Task: estimate the r²SCAN+rVV10 result for a Hf atom (in C8H25HfN4; bonded to 4 N, and to O of the surface) of reacted Hf(NMe2)4 (turned into C8H25HfN4 (with H from the slab, on O)) on Si0.5Ge0.5(100), with OH on each dimer's Si and H on its Ge, on alternate sides of the row (coverage 0.82 per nm²) (remark: one random arrangement of the alloy; other products may be lower).
Answer: min. Hf-N bond distance 2.04 Å, length of the longest hafnium–nitrogen bond 2.49 Å, Hf–O bond length to the surface 1.98 Å and z coordinate relative to the highest non-hydrogen atom of the slab without adsorbate 1.9 Å

Task: estimate the PBEsol ΔSCF on r²SCAN+rVV10 geometries result for an F atom (bonded to Ta, and to Ir of the surface; one of 2 alike) of intact adsorbed TaF5 on Ir(111) surface with a 1/4 ML (2×2) oxygen overlayer in fcc hollow sites (surface coverage 0.98 nm⁻²) (remark: its lab check passed, but had no case like this; a bond of the surface opens).
Answer: binding energy of the F 1s photoemission line (zero at the Fermi level, calibrated using one measured line) 683.69 eV

Task: estimate the transition-state theory with Eckart tunneling on ωB97M-V//ωB97X-D3(BJ) result for the gas-phase ligand exchange Ru(Me-amd)2(CO)2 + AlCl3 → Ru(Me-amd)Cl(CO)2 + Al(Me-amd)Cl2 (Me-amd: N,N'-dimethylacetamidinate) (remark: not checked against measurements; in ωB97M-V at 300 °C it's limited by collisions, so only an upper bound; overstated, as the saddle lies below the reactants; the pair may be trapped as a complex).
Answer: decadic logarithm of the fraction of reactive collisions in the infinite-pressure limit at 100 °C 0.0, decadic logarithm of the fraction of reactive collisions in the infinite-pressure limit at 200 °C 0.0, decadic logarithm of the fraction of reactive collisions in the infinite-pressure limit at 300 °C 0.0 and decadic logarithm of the fraction of reactive collisions in the infinite-pressure limit at 400 °C 0.0

Task: estimate the PBE0-D3(BJ) on r²SCAN+rVV10 geometries result for the reaction Al-O + NH3 → Al-NH2 + H-O of one molecule with one Al-O bond in amorphous Al2SiO5 (lowest found in a search over such bonds) (remark: barely checked against measurements; a learned potential made the glass; probably about 0.2 eV too low, to judge by coupled cluster on molecules; the search is unsure in glasses with a metal; the attacked bond doesn't fully break).
Answer: transition-state energy relative to the gas-phase molecule and pristine glass -0.44 eV

Q: What does optB88-vdW on rev-vdW-DF2 geometries give for an ordered monolayer of the thiol C12H26S (R-SH → RS* + ½ H2, R = dodecyl) on bare Ti(0001) substrate (Γ = 5.39 molecules nm⁻², 2/cell) (remark: not checked against measurements; r2SCAN+rVV10's magnetism here may be an artefact; without spin, though the layer may be magnetic)?
A: The grafting energy per molecule from the vapour onto the ungrafted surface (favourable when negative) is -4.14 eV.

Task: estimate the PBE0-D3(BJ)/SMD//B3LYP-D4 with no outer waters result for the binding of C10H12N2O8⁴⁻ to [Sr(H2O)9]²⁺ in water to give [Sr(C10H12N2O8)(H2O)3]²⁻ and 6 H2O (ligand, in any protonation state: ethylenediaminetetraacetate) (remark: the same calculation in ωB97M-V/SMD missed its lab check; the method's mean absolute error on like measurements is 10.0 log units).
Answer: common logarithm of the equilibrium binding constant at 25 °C 25.8

Task: estimate the r²SCAN on HSE06 geometries result for a Zn–Zn defect pair (Zn_Al–Zn_Al) in corundum (Al2O3) (charge +1, spin 3/2, about C1 symmetry, nucleus: Al with 6 O at 1.83 to 1.98 Å, 1.95 Å from the atom with the most spin) (remark: the ground state is unsure; the isotropic part lacks core polarization).
Answer: ²⁷Al isotropic hyperfine coupling constant -7.78 MHz and ²⁷Al anisotropic hyperfine constant b (A∥ = a + 2b) -0.14 MHz

Task: estimate the PBEsol at r²SCAN's lattice result for a vacancy–N defect pair (v_Se–N_Se) in ZnSe (charge +1, Cs symmetry, local vibrational mode: the 3rd highest of 4, mainly a stretch of Zn-N) (remark: the structure may be metastable in r2SCAN).
Answer: ω_harm (64-site cell, 1 k-point) 487 1/cm

Q: What does ωB97M-V//ωB97X-D3(BJ) give for the gas-phase dissociation Co(acac)(C2H4)⁻ → Co(C2H4) + acac⁻ (acac: acetylacetonato) (remark: not checked against measurements; a ground state's spin is unsure; spin-contaminated)?
A: The reaction energy for dissociation at 0 K is 2.18 eV.

Q: What does HSE06 give for a vacancy–W defect pair (v_Ga–W_In) in monoclinic InGaZnO4 (P2/m, No. 10) (cation-ordered structure, In site coordinated by 6 O, average distance 2.19 Å, total magnetic moment 2 μB for q = +2 and 1 μB for q = +1) (remark: such energies were too low in their lab check)?
A: The vertical emission energy for recombination of a conduction band electron with the defect in charge state +2 is 1.17 eV and the vertical valence-band-to-defect transition energy, initial charge +2 is 1.85 eV.

Task: estimate the PBEsol + non-self-consistent spin-orbit coupling on rescaled r²SCAN geometries result for an isolated 0.61 nm thick (001) slab of orthorhombic PdSi (Pnma, No. 62) (slab of 8 atomic planes cleaved to leave Si 0.73 Å above the underlying Pd plane on each face, conduction along [100] at 300 K) (remark: not checked against measurements).
Answer: ballistic conductance per unit width for a Fermi level shift of -0.2 eV 3.12 G₀/nm, ballistic conductance per unit width for a Fermi level shift of -0.1 eV 2.77 G₀/nm, ballistic conductance per unit width for a Fermi level shift of +0.1 eV 3.78 G₀/nm and ballistic conductance per unit width for a Fermi level shift of +0.2 eV 3.74 G₀/nm

Q: What does r²SCAN+rVV10 on rev-vdW-DF2 geometries give for an ordered monolayer of the alkyne C8H6 (R-C≡CH → RCC* + ½ H2, R = phenyl) on bare Pt(111) (remark: this kind of calculation missed its lab check; at one density or more, includes a rearrangement of the surface)?
A: The molecular areal density of lowest energy per molecule (candidates 3.75, 4.28 and 5) is 3.75 molecules/nm².